- Cs₃F₇Nb (No. 8): r2SCAN meta-GGA E_form -3.17 eV/atom
- Li6CaCl8 (Fm-3m): r2SCAN meta-GGA E_form -2.17 eV/atom
- Al₅LaRh₂ (No. 71): r2SCAN meta-GGA E_form -0.83 eV/atom
- Fe10O11F9 (P1): r²SCAN+U E_form -2.01 eV/atom
- AgCsF₅Rb₂ (No. 71): r2SCAN meta-GGA E_form -2.40 eV/atom
- phosphorus(III) iodide (PI₃) (No. 173): r²SCAN+rVV10 E_form -0.05 eV/atom; vs measured: formation enthalpy -10.9 kcal/mol (hexagonal, 298 K)
- In₃Mg₂S₈V (No. 166): r2SCAN meta-GGA E_form -1.09 eV/atom
- Rb3Dy2HoS6 (C2/m): r²SCAN+rVV10 E_form -2.18 eV/atom
- BaPt₅Si₁₂ (No. 12): r2SCAN meta-GGA E_form -0.51 eV/atom
- Ba₂BiSe₆U (No. 14): r²SCAN+rVV10 E_form -1.57 eV/atom
- Tl3Cu2Cl4F2 (I4/mmm): r2SCAN meta-GGA E_form -1.17 eV/atom
- IrTa₂V (No. 225): r2SCAN meta-GGA E_form -0.43 eV/atom
- Ge2Ta2O8(SO4) (Cc): r2SCAN meta-GGA E_form -2.20 eV/atom
- Ag10Ge3S11 (P-1): r2SCAN meta-GGA E_form -0.27 eV/atom
- Mg₄Pd₃Pt₂ (No. 164): r2SCAN meta-GGA E_form -0.71 eV/atom
- LiMgRbSe₂ (No. 12): r²SCAN+rVV10 E_form -1.48 eV/atom
- BiSb₉ (No. 8): r²SCAN+rVV10 E_form 0.00 eV/atom
- ScTaZr₁₄ (No. 38): r2SCAN meta-GGA E_form 0.08 eV/atom
- CuFe₅Pt₆ (No. 65): r2SCAN meta-GGA E_form -0.32 eV/atom
- WMo (Cmme): r2SCAN meta-GGA E_form 0.00 eV/atom
- La₂Pt₂Zn₃ (No. 12): r2SCAN meta-GGA E_form -0.82 eV/atom
- P4ON6 (Pc): r2SCAN meta-GGA E_form -0.65 eV/atom
- Hf3N (R-3c): r2SCAN meta-GGA E_form -1.03 eV/atom
- CdTe₂Zn (No. 156): r²SCAN+rVV10 E_form -0.50 eV/atom